DFT (r2SCAN) run on monoclinic CaNa2SSnTe3 (Cm), (100) biaxial strain, ε = +1% finished: static dielectric constant = 7